* orthorhombic Sr-Mg-Pt compound Sr3MgPt3 (Cmcm): r2SCAN absorptive part ε2 of the interband dielectric function averaged from 800 to 2500 nm 27
* tetragonal Ti-Ru-Zn compound Ti5Ru4Zn (P4/mmm): r2SCAN absorptive part ε2 of the interband dielectric function averaged from 800 to 2500 nm 29
* Mg2Au5Ga (I4/mmm): r2SCAN absorptive part ε2 of the interband dielectric function averaged from 800 to 2500 nm 49
* NbV6W5 (Immm): r2SCAN absorptive part ε2 of the interband dielectric function averaged from 800 to 2500 nm 23
* tetragonal Hf-Cu-Sn compound Hf2Cu2Sn (P4/mbm): r2SCAN absorptive part ε2 of the interband dielectric function averaged from 800 to 2500 nm 35
* hexagonal Ba-Sn compound BaSn3 (P6_3/mmc): r2SCAN absorptive part ε2 of the interband dielectric function averaged from 800 to 2500 nm 17
* tetragonal Ca2MgZn4Si3 (calcium magnesium zinc silicide) (P-4m2): r2SCAN absorptive part ε2 of the interband dielectric function averaged from 800 to 2500 nm 14
* hexagonal Y-Sc compound YSc3 (P6_3/mmc): r2SCAN absorptive part ε2 of the interband dielectric function averaged from 800 to 2500 nm 26
* orthorhombic Li3CdSi (lithium cadmium silicide) (Cmcm): r2SCAN absorptive part ε2 of the interband dielectric function averaged from 800 to 2500 nm 12
* hexagonal ScRh6SiP3 (P-6): r2SCAN absorptive part ε2 of the interband dielectric function averaged from 800 to 2500 nm 31
* rhombohedral Sc-Ni-Rh-Zn compound Sc4Ni2RhZn (R-3m): r2SCAN absorptive part ε2 of the interband dielectric function averaged from 800 to 2500 nm 26
* orthorhombic Nb-Mo-Pd compound NbMoPd4 (Pmmm): r2SCAN absorptive part ε2 of the interband dielectric function averaged from 800 to 2500 nm 37
* Nb4AlC2 (Cmcm): r2SCAN absorptive part ε2 of the interband dielectric function averaged from 800 to 2500 nm 34
* orthorhombic Hf3TaN2 (hafnium tantalum nitride) (Cmcm): r2SCAN absorptive part ε2 of the interband dielectric function averaged from 800 to 2500 nm 22
* ZrNiIn (Pmma): r2SCAN absorptive part ε2 of the interband dielectric function averaged from 800 to 2500 nm 31
* monoclinic Rh-Pt-Cu compound Rh4Pt3Cu (C2/m): r2SCAN absorptive part ε2 of the interband dielectric function averaged from 800 to 2500 nm 113
* Ca3AuGa3Ge2 (P-62m): r2SCAN absorptive part ε2 of the interband dielectric function averaged from 800 to 2500 nm 21
* orthorhombic Pd-Pt-Cu compound PdPt2Cu (Imma): r2SCAN absorptive part ε2 of the interband dielectric function averaged from 800 to 2500 nm 46
* monoclinic Ti4C3 (titanium carbide) (C2/m): r2SCAN absorptive part ε2 of the interband dielectric function averaged from 800 to 2500 nm 26
* tetragonal SmCu2Ge2 (samarium copper germanide) (I4/mmm): r2SCAN absorptive part ε2 of the interband dielectric function averaged from 800 to 2500 nm 22
* tetragonal Co-Au-Sn compound CoAuSn4 (P4/mmm): r2SCAN absorptive part ε2 of the interband dielectric function averaged from 800 to 2500 nm 37
* monoclinic Tc-Al compound TcAl4 (Cm): r2SCAN absorptive part ε2 of the interband dielectric function averaged from 800 to 2500 nm 20
* NiPd (R-3m): r2SCAN absorptive part ε2 of the interband dielectric function averaged from 800 to 2500 nm 44
* rhombohedral Y2SbP (R-3m): r2SCAN+rVV10 absorptive part ε2 of the interband dielectric function averaged from 800 to 2500 nm 9.5